Calculated properties

According to PBEsol, NaCl (+1% [001] uniaxial strain) has a lowest optical phonon at the zone centre (negative if imaginary) of 156.5 cm⁻¹.

At the PBEsol level, HfNiGe (F-43m) shows a lowest optical phonon at the zone centre (negative if imaginary) of 199.8 cm⁻¹.